## Li/Ti co-doped rocksalt AlN with 4.17% Li and 8.33% Ti on the cation sites, stress-free, one quasi-random Al42Ti4Li2N48 cell
r²SCAN+rVV10 results
mean Bader charge of Al: 2.54 e
mean Bader charge of Li: 0.88 e
mean Bader charge of Ti: 2.10 e
mean Bader charge of N: -2.44 e

## zinc-blende Al0.75Sc0.25N co-doped with 4.17% Be on the cation sublattice and 4.17% O on the anion sublattice, stress-free, one quasi-random Al34Sc12Be2N46O2 cell
r²SCAN+rVV10 results
mean Bader charge of Al: 2.49 e
mean Bader charge of Sc: 1.87 e
mean Bader charge of Be: 1.73 e
mean Bader charge of N: -2.33 e
mean Bader charge of O: -1.60 e

## magnesium- and titanium-codoped wurtzite AlN, with 4.17% and 4.17% of cation sites occupied, respectively, stress-free, one quasi-random Al44Mg2Ti2N48 cell
r²SCAN+rVV10 results
mean Bader charge of Al: 2.50 e
mean Bader charge of Mg: 1.69 e
mean Bader charge of Ti: 2.05 e
mean Bader charge of N: -2.45 e

## hexagonal wurtzite AlN with a cation-site Mg fraction of 4.17% and an anion-site O fraction of 4.17%, stress-free, one quasi-random Al46Mg2N46O2 cell
r²SCAN+rVV10 results
mean Bader charge of Al: 2.50 e
mean Bader charge of Mg: 1.70 e
mean Bader charge of N: -2.50 e
mean Bader charge of O: -1.79 e

## zinc-blende-type AlN alloyed with B at a cation fraction of 6.25%, stress-free, one quasi-random Al45B3N48 cell
r²SCAN+rVV10 results
mean Bader charge of Al: 2.49 e
mean Bader charge of B: 2.17 e
mean Bader charge of N: -2.47 e

## zinc blende Al0.67Sc0.33N with Mg on 8.33% of the cation sites and Ti on 8.33% of the cation sites, stress-free, one quasi-random Al24Sc16Ti4Mg4N48 cell
r²SCAN+rVV10 results
mean Bader charge of Al: 2.48 e
mean Bader charge of Sc: 1.86 e
mean Bader charge of Mg: 1.69 e
mean Bader charge of Ti: 2.01 e
mean Bader charge of N: -2.17 e

## wurtzite AlN doped with 16.7% Er on the cation sites, stress-free, one quasi-random Al40Er8N48 cell
r²SCAN+rVV10 results
mean Bader charge of Al: 2.49 e
mean Bader charge of Er: 1.90 e
mean Bader charge of N: -2.39 e

## zinc and vanadium co-doped zinc blende AlN, 16.7 at.% Zn and 8.33 at.% V on the cation sublattice, stress-free, one quasi-random Al36Zn8V4N48 cell
r²SCAN+rVV10 results
mean Bader charge of Al: 2.49 e
mean Bader charge of V: 1.98 e
mean Bader charge of Zn: 1.08 e
mean Bader charge of N: -2.21 e

## Al,Ti-codoped polar orthorhombic (Pca2_1) HfO2 with Al on 12.5% and Ti on 6.25% of the cation sites and compensating vacancies on 3.12% of the O sites, stress-free, one quasi-random Hf26Al4Ti2O62 cell
r²SCAN+rVV10 results
remark: the polar phase is strongly distorted
mean Bader charge of Al: 2.59 e
mean Bader charge of Hf: 2.72 e
mean Bader charge of Ti: 2.34 e
mean Bader charge of O: -1.38 e

## wurtzite AlN with Cr on 41.7% of the cation sites, stress-free, one quasi-random Al28Cr20N48 cell
r²SCAN+rVV10 results
remark: an electronic state is unsure
mean Bader charge of Al: 2.50 e
mean Bader charge of Cr: 1.55 e
mean Bader charge of N: -2.10 e

## Ca/Ti co-doped rocksalt AlN with 16.7% Ca and 16.7% Ti on the cation sites, stress-free, one quasi-random Al32Ca8Ti8N48 cell
r²SCAN+rVV10 results
mean Bader charge of Al: 2.52 e
mean Bader charge of Ti: 2.06 e
mean Bader charge of Ca: 1.38 e
mean Bader charge of N: -2.25 e

## wurtzite AlN doped with 33.3% Gd on the cation sites, (0001) film at -1% biaxial strain, one quasi-random Al32Gd16N48 cell
r²SCAN+rVV10 results
mean Bader charge of Al: 2.48 e
mean Bader charge of Gd: 1.85 e
mean Bader charge of N: -2.27 e

## hexagonal wurtzite AlN with a cation-site Hf fraction of 8.33% and an anion-site C fraction of 8.33%, stress-free, one quasi-random Al44Hf4C4N44 cell
r²SCAN+rVV10 results
mean Bader charge of Al: 2.49 e
mean Bader charge of Hf: 2.34 e
mean Bader charge of N: -2.44 e
mean Bader charge of C: -2.94 e

## rock salt Al0.75Sc0.25N with Zr on 6.25% of the cation sites and compensating vacancies on 2.08% of the cation sites, stress-free, one quasi-random Al32Sc12Zr3N48 cell
r²SCAN+rVV10 results
mean Bader charge of Al: 2.52 e
mean Bader charge of Sc: 1.89 e
mean Bader charge of Zr: 2.34 e
mean Bader charge of N: -2.30 e

## lithium- and titanium-codoped wurtzite AlN, with 2.08% and 4.17% of cation sites occupied, respectively, stress-free, one quasi-random Al45Ti2LiN48 cell
r²SCAN+rVV10 results
mean Bader charge of Al: 2.50 e
mean Bader charge of Ti: 2.05 e
mean Bader charge of Li: 0.87 e
mean Bader charge of N: -2.45 e

## wurtzite AlN doped with 50% Lu on the cation sites, stress-free, one quasi-random Al24Lu24N48 cell
r²SCAN+rVV10 results
mean Bader charge of Al: 2.48 e
mean Bader charge of Lu: 1.92 e
mean Bader charge of N: -2.20 e

## polar Pca2₁ phase of ZrO2 with 6.25 cat.% Al and 3.12 cat.% W, stress-free, one quasi-random Zr29Al2WO64 cell
r²SCAN+rVV10 results
mean Bader charge of Al: 2.60 e
mean Bader charge of Zr: 2.69 e
mean Bader charge of W: 3.14 e
mean Bader charge of O: -1.35 e

## zinc blende AlN with Ga on 33.3% of the cation sites, stress-free, one quasi-random Al32Ga16N48 cell
r²SCAN+rVV10 results
mean Bader charge of Al: 2.49 e
mean Bader charge of Ga: 1.64 e
mean Bader charge of N: -2.21 e

## zinc- and hafnium-codoped wurtzite Al0.75Sc0.25N, with 8.33% and 8.33% of cation sites occupied, respectively, stress-free, one quasi-random Al28Sc12Hf4Zn4N48 cell
r²SCAN+rVV10 results
mean Bader charge of Al: 2.49 e
mean Bader charge of Hf: 2.32 e
mean Bader charge of Sc: 1.89 e
mean Bader charge of Zn: 1.09 e
mean Bader charge of N: -2.21 e

## polar Pca2₁ phase of Hf0.5Zr0.5O2 with 6.25 cat.% Al and compensating vacancies on 1.56% of O sites, (111) film at +1% biaxial strain, one quasi-random Hf15Zr15Al2O63 cell
r²SCAN+rVV10 results
mean Bader charge of Al: 2.59 e
mean Bader charge of Hf: 2.73 e
mean Bader charge of Zr: 2.69 e
mean Bader charge of O: -1.37 e

## calcium and hafnium co-doped zinc blende AlN, 4.17 at.% Ca and 4.17 at.% Hf on the cation sublattice, stress-free, one quasi-random Al44Ca2Hf2N48 cell
r²SCAN+rVV10 results
mean Bader charge of Al: 2.49 e
mean Bader charge of Hf: 2.30 e
mean Bader charge of Ca: 1.40 e
mean Bader charge of N: -2.44 e

## wurtzite Al0.75Sc0.25N with C on 2.08% of the anion sites and O on 2.08% of the anion sites, stress-free, one quasi-random Al36Sc12CN46O cell
r²SCAN+rVV10 results
mean Bader charge of Al: 2.49 e
mean Bader charge of Sc: 1.89 e
mean Bader charge of N: -2.35 e
mean Bader charge of O: -1.63 e
mean Bader charge of C: -2.82 e

## layered hexagonal (held flat) AlN with Gd on 16.7% of the cation sites, clamped to the wurtzite phase's (0001) plane at -2% biaxial strain, one quasi-random Al40Gd8N48 cell
r²SCAN+rVV10 results
mean Bader charge of Al: 2.49 e
mean Bader charge of Gd: 1.88 e
mean Bader charge of N: -2.39 e

## zinc- and titanium-codoped wurtzite AlN, with 8.33% and 8.33% of cation sites occupied, respectively, (0001) film at 0% biaxial strain, one quasi-random Al40Zn4Ti4N48 cell
r²SCAN+rVV10 results
mean Bader charge of Al: 2.50 e
mean Bader charge of Zn: 1.10 e
mean Bader charge of Ti: 2.05 e
mean Bader charge of N: -2.35 e